Simulation summary

WMoN3F3 in Cm, (100) plane strained biaxially by -1.2% by PBEsol -> calculated band-gap energy 0.00 eV